{"formula": "BaCs4I5", "sg": "#166", "xc": "r2SCAN", "ρ [g/cc]": 3.97, "energy above the convex hull of competing phases [meV atom⁻¹]": 49, "crystal binding energy relative to isolated atoms [eV/atom]": 2.80, "DOS at the Fermi level [per eV per atom]": 0.30}
{"formula": "B1 scandium phosphide", "xc": "r2SCAN", "ρ [g/cc]": 3.35, "energy above the convex hull of competing phases [meV atom⁻¹]": -267, "crystal binding energy relative to isolated atoms [eV/atom]": 5.40, "DOS at the Fermi level [per eV per atom]": 0.10, "measured": "density = 3.364 g/cm³ (X-ray), cohesive energy = 5.503 eV per atom (heats of formation)"}
{"formula": "TiZn2Zr", "sg": "#123", "xc": "r2SCAN, for the best-conducting or the mean polarisation", "remark": "above a zero of ε1 at 0.19 eV that is too damped to count", "lowest plasmon energy (best-conducting or mean polarization) [eV]": 15.21}
{"formula": "AlGaO6Zn3", "sg": "#160", "xc": "r2SCAN", "κ_L along a at 300 K (BTE, r2SCAN) [W/mK]": 15.93, "phonon thermal conductivity along b at 300 K from r²SCAN Boltzmann transport calculations [W/mK]": 15.93, "c-axis lattice thermal conductivity at 300 K from the Boltzmann transport equation with r2SCAN [W/mK]": 10.21, "Λ_50 at 300 K (phonon BTE, r2SCAN) [nm]": 37.4, "Tr(κ_L)/3 of the isotopically pure material at 300 K (BTE, r2SCAN functional) [W/mK]": 14.49, "τ_4ph⁻¹/τ_tot⁻¹ for heat-carrying modes (r2SCAN-BTE, T = 300 K) [%]": 6.0}
{"formula": "rubidium ditungstate", "sg": "#14", "xc": "Boltzmann equation in r2SCAN", "fractional contribution of intermode tunnelling to κ_ph at T = 300 K from the phonon Boltzmann equation in r2SCAN [%]": 12.86, "ratio of largest to smallest principal lattice thermal conductivity at 300 K from the phonon Boltzmann equation at the r²SCAN level": 5.74, "smallest eigenvalue of the κ_L tensor at 300 K (r2SCAN-BTE) [W/mK]": 0.67, "mean ratio of phonon line width to phonon frequency at 300 K (DFT-BTE, r2SCAN) [%]": 3.11, "κ_l,avg (300 K, phonon BTE, r2SCAN) [W/mK]": 2.30, "isotropically averaged lattice contribution to the thermal conductivity for a crystallite size of 20 nm at 300 K (DFT, r2SCAN) [W/mK]": 1.69}
{"formula": "silver subfluoride (Ag2F)", "case": "(10-10) surface", "xc": "r2SCAN", "work function φ [eV]": 5.02}
{"formula": "nickel germanate", "sg": "#227", "xc": "r2SCAN+U", "calculated minimum direct band gap [eV]": 2.82}
{"formula": "Ag3As2K3", "sg": "#166", "xc": "r2SCAN+rVV10", "formation energy [eV/atom]": -0.43}
{"formula": "LiBa2Al(CN2)4", "sg": "P212121", "xc": "r2SCAN+rVV10", "shear modulus [GPa]": 20, "Young's modulus E [GPa]": 53}
{"formula": "Ba2Sc2O5", "sg": "Pbam", "xc": "an optimally tuned hybrid (PBE-based, with a spin-orbit correction)", "calculated direct–fundamental bandgap difference (optimally tuned hybrid functional) [eV]": 0.15}
{"formula": "Sc3PdGa3", "sg": "C2/m", "xc": "r2SCAN", "net magnetic moment μ [Bohr magnetons per atom]": 0.00}
{"formula": "Co2Na3O6Sb", "sg": "#12", "xc": "r2SCAN+U+rVV10", "incompressibility [GPa]": 117}
{"formula": "CuIn2LiTe4", "sg": "#82", "xc": "HSE06 with spin-orbit coupling", "n-region electron density-of-states mass m_de [m0]": 0.26, "calculated difference between the lowest direct and fundamental band gaps (E_dir − E_g) [eV]": 0.00}
{"formula": "GeO8Zr3", "sg": "#121", "xc": "r2SCAN", "ρ [g/cc]": 5.97, "energy above the convex hull of competing phases [meV atom⁻¹]": 2, "crystal binding energy relative to isolated atoms [eV/atom]": 6.91}
{"formula": "Ga4TiO8", "sg": "C2/m", "case": "temperature: 300, grain: 20", "xc": "PBEsol", "lattice thermal conductivity κ_l parallel to c at T = 300 K from Boltzmann transport calculations with the PBEsol functional [W/mK]": 6.38}
{"formula": "ZnCrF5", "sg": "C2/c", "xc": "r2SCAN+U", "highest zone-centre vibrational wavenumber excluding the longitudinal-optical (LO) shift [cm^-1]": 681, "strongest IR peak intensity normalized to the sum of all IR intensities [%]": 29, "maximum IR mode intensity [km/mol per formula unit]": 653, "volume-normalized sum of all IR mode intensities [km/mol per Å³]": 26.71, "ν (strongest IR line) [cm^-1]": 590}
{"formula": "La4Ti3O12", "sg": "R-3", "xc": "r2SCAN with independent particles and HSE06's gap, where absorption reaches 1 per μm", "optical absorption edge taken at α = 1 μm⁻¹ [eV]": 4.71}
{"formula": "N5Pr6", "sg": "#12", "case": "(021) surface", "xc": "r2SCAN", "γ_surf [J m⁻²]": 1.04}
{"formula": "HgSe4SnTl2", "sg": "#121", "xc": "r2SCAN+rVV10", "formation energy [eV/atom]": -0.44}
{"formula": "Ge3LiSr2", "sg": "#69", "xc": "r2SCAN+rVV10", "average volume per atom [Å3/atom]": 24.6}
{"formula": "Er2Sc3S6", "sg": "C2/m", "xc": "r2SCAN", "coherence length ξ of the defect-free superconductor calculated with the r2SCAN functional [nm]": 1821, "r2SCAN London penetration depth λ_L in the clean limit [nm]": 54, "r2SCAN product λ⟨ω²⟩ of EPC constant and mean square phonon frequency [meV²]": 242, "r2SCAN logarithmically averaged phonon energy ħω_log [meV]": 21.0, "pair-breaking current density in the absence of defects [MA/cm²]": 1.91}
{"formula": "orthorhombic magnesium germanium nitride", "case": "temperature: 300, mass of: Ge, mass: 118.7", "xc": "Boltzmann equation in the hybrid HSE06, with Ge's mass set to 118.7", "wave-like tunneling fraction of κ_L at 300 K from the HSE06 Boltzmann transport equation with one element's atomic mass altered [%]": 0.31, "four-phonon scattering fraction for heat-carrying phonons at 300 K (BTE, HSE06, one element's mass changed) [%]": 1.9, "median mean free path for heat conduction at 300 K from the phonon Boltzmann equation with HSE06 and a modified mass for one element [nm]": 381.4, "a-axis phonon thermal conductivity κ_ph at T = 300 K from HSE06 Boltzmann transport with one element's mass artificially changed [W/mK]": 55.89, "lattice thermal conductivity along the b axis at 300 K from the Boltzmann transport equation in HSE06 with the atomic mass of one element changed [W/mK]": 58.27, "c-axis lattice thermal conductivity κ_l at T = 300 K from Boltzmann transport with the HSE06 hybrid functional and a modified mass for one element [W/mK]": 61.21}
{"formula": "BiReO4", "sg": "Cmcm", "xc": "r2SCAN, for the best-conducting or the mean polarisation", "lowest plasmon energy (best-conducting or mean polarization) [eV]": 2.02}
{"formula": "Ga4GeSb2Se", "sg": "I-42m", "case": "(101) surface", "xc": "r2SCAN+rVV10", "γ_surf [J m⁻²]": 0.74}
{"formula": "DyNaPb6", "sg": "#123", "xc": "r2SCAN", "average volume per atom [Å3/atom]": 28.9}
{"formula": "hafnium oxysulfide", "sg": "#198", "xc": "r2SCAN", "ρ [g/cc]": 8.21, "energy above the convex hull of competing phases [meV atom⁻¹]": -4, "crystal binding energy relative to isolated atoms [eV/atom]": 6.86}
{"formula": "Al3NiRu2", "sg": "#65", "xc": "r2SCAN", "width of the hyperbolic energy window [eV]": 0.00, "CIELAB chroma C*_ab": 4, "L*": 73, "CIE a*": 4, "CIE 1976 colour parameter b*": -1, "minimum plasma energy over polarizations [eV]": 4.15}
{"formula": "clinopyroxene magnesium metagermanate", "xc": "derived from AMSET without the carriers' screening of phonons (r2SCAN's bands fitted to HSE06's, with spin-orbit coupling), and from the phonons' Boltzmann equation (r2SCAN+rVV10)", "ZT_max (p-type, T = 300 K, calculated κ_ph)": 0.0048}
{"formula": "Na2SiO3", "sg": "Cmc21", "xc": "r2SCAN+rVV10", "ρ [g/cc]": 2.68, "energy above the convex hull of competing phases [meV atom⁻¹]": -47, "crystal binding energy relative to isolated atoms [eV/atom]": 5.19, "measured": "density = 2.61 g/cm³ (298 K)"}
{"formula": "BiNiTe", "sg": "#198", "case": "(100) surface, spin polarization neglected", "xc": "r2SCAN+rVV10", "γ_surf [J m⁻²]": 0.66}
{"formula": "AsCaLi", "sg": "#62", "xc": "HSE06", "calculated minimum direct band gap [eV]": 1.84}
{"formula": "AlCuSSe", "sg": "#24", "case": "bands: hse06, direction: fastest, kelvin: 300, field: 100, length: 50, height: 0.93", "xc": "ensemble Monte Carlo (on r2SCAN's valleys corrected by HSE06, with an input set by hand)", "remark": "with an input chosen by hand", "mean electron velocity over the first 50 nm of travel (E = 100 kV/cm) [10⁷ cm/s]": 2.06, "electron mobility parallel to the electric field (Monte Carlo) [cm²/Vs]": 740}